DFT results

Ga2NiLa (C2/m, No. 12) / r²SCAN / E_f: -0.7 eV/atom
Sn4Se3S (R-3m, No. 166) / r2SCAN+rVV10 / E_f: -0.4 eV/atom
zinc telluride (P4/nmm, No. 129) / r2SCAN+rVV10 / E_f: -0.4 eV/atom; vs experimental value: ZnTe (F-43m): formation enthalpy -0.65 eV/atom (298 K)
Mg2La3As2S2 (R-3m, No. 166) / r2SCAN+rVV10 / E_f: -1.7 eV/atom
Tb3ZrS6 (Pnnm) / r2SCAN+rVV10 / E_f: -2.3 eV/atom
GaAuSi2Sb4 (I-4, No. 82) / r²SCAN / E_f: 0.0 eV/atom
Pt4InBi3 (P-6m2) / r²SCAN / E_f: -0.4 eV/atom
trivanadium heptoxide (Pmm2, No. 25) / r2SCAN+U+rVV10 / E_f: -2.3 eV/atom; vs experimental value: V3O7 (C2/c): formation enthalpy -2327.9 kJ/mol (298 K)
La3In2Ga3O12 (Ia-3d) / HSE06 / E_f: -2.6 eV/atom
In2HgPtPd2 (Pmc2_1, No. 26) / r²SCAN / E_f: -0.4 eV/atom
CsRbGa2TaO9As (P2_1, No. 4) / r²SCAN / E_f: -2.2 eV/atom
BiBa2SbO6 (R-3, No. 148) / r²SCAN / E_f: -2.2 eV/atom